crystal & space group & system & functional & remark & result \\
\hline
MgCdZnO$_3$ & P-3m1 & -2% uniaxial strain along [0001] & HSE06 & - & calculated band gap 2.7 eV \\
ZnGa$_2$ZrN$_4$ & I-4 & - & HSE06 & without LO-TO splitting & highest zone-center phonon 716 cm-1 \\
ordered Sr$_{0.75}$Ca$_{0.25}$Se$_2$ & P2 & +2.4% uniaxial strain along [001], other dimensions held & LAK & - & calculated band gap 1.2 eV \\
LaLuNSeF & C2/m & - & GGA-PBEsol & - & mean electronic relative permittivity 6.094; long-wavelength refractive index (mean over directions) 2.469 \\
LaSH & P-6m2 & - & PET-OMAD-S (machine-learned potential) & - & volume 18 Å³/atom \\
Bi2Cl2I3Br & P1 & - & rVV10 & - & lowest optical phonon at the zone centre (negative if imaginary) 31.27 cm⁻¹ \\
Sr$_6$S$_5$Se & C2/m & +0.75% biaxial strain in the (001) plane & HSE06 & - & lattice constant a 7.497 Å; lattice constant b 12.98 Å; lattice constant c 7.409 Å; density 3.742 g/cm³; mean distance to the nearest neighbour 3.017 Å; shortest distance from Se to its first shell of neighbours 3.092 Å \\
TaIrRhZn & I-4m2 & - & r2SCAN+rVV10 & - & density of states within about 0.2 eV of the Fermi level 0.269 states/eV per atom; mean Fermi velocity 7.514 10⁵ m/s \\
Hg$_2$Zn$_3$S$_2$Te$_3$ & R3m & +3% shear strain between [1-100] and [11-20] & PET-OMAD-S (machine-learned potential) & - & lowest optical phonon at the zone centre (negative if imaginary) 17.05 cm⁻¹ \\
InGa3Te3S & P3m1 & at 1.5 GPa & rVV10 & - & volume 29 Å³/atom \\
Mg2Cd5S7 & R3m & - & r²SCAN & - & volume 25 Å³/atom \\
ZnSb$_2$Te & R3m & - & rVV10 & - & bulk modulus 33 GPa \\
Mg2Sc2Cu & I4/mmm & - & HSE03 & - & calculated band gap 0.0 eV \\
MgZn5S5Se & Cm & - & GGA-PBEsol & - & electron effective mass 0.17 m_e \\
TiV3C2P2 & P3m1 & - & GGA-PBEsol & - & lowest optical phonon at the zone centre (negative if imaginary) 169.6 cm⁻¹; resistivity from phonons at 300 K (in the basal plane) 24.88 μΩ cm; resistivity from phonons at 300 K (along c) 20.42 μΩ cm; electron-phonon coupling constant λ 0.276; electrons' mean free path at 300 K 7.918 nm \\
ordered Zn$_{0.25}$Cd$_{0.75}$Te & R3m & - & SevenNet-0 (machine-learned potential) & without LO-TO splitting & highest zone-center phonon 157 cm-1 \\
Sr$_2$MgSb$_2$ & Cmc2$_1$ & - & AM05 & - & calculated smallest direct gap 1.021 eV \\
RhPt$_2$Al$_2$ & P-3m1 & - & r2SCAN+SOC & - & calculated band gap 0.0 eV \\
MgCdSi$_2$SbP$_3$ & P1 & - & HSE06 & - & calculated band gap 1.7 eV \\
Sn$_2$Sb$_2$STe$_4$ & P-3m1 & - & LDA & - & shear modulus (Hill average) 28.77 GPa; Young's modulus (Hill average) 71.24 GPa; elastic constant C11 90.17 GPa; elastic constant C12 24.10 GPa; elastic constant C13 31.48 GPa; elastic constant C33 59.10 GPa \\
AlB$_2$N$_3$ & I-4m2 & at 1.5 GPa & PBEsol0 & - & calculated band gap 5.2 eV \\
LaTiIr$_2$Ga & I-4m2 & - & PET-MAD-S 1.6 (machine-learned potential) & - & elastic constant C44 23.62 GPa; Poisson's ratio (Hill average) 0.404; longitudinal speed of sound in a polycrystal 3.837 km/s; transverse speed of sound in a polycrystal 1.543 km/s; elastic Debye temperature 193.9 K \\
ordered Ga$_{0.5}$Al$_{0.5}$As & Pmm2 & on the lattice of GaAlP2 & GGA-PBEsol & - & lowest optical phonon at the zone centre (negative if imaginary) 53.70 cm⁻¹ \\
Al$_2$SeSH$_2$ & P1 & - & r²SCAN & doubtful: it includes the strain energy of another functional's geometry & formation energy -0.6 eV/atom \\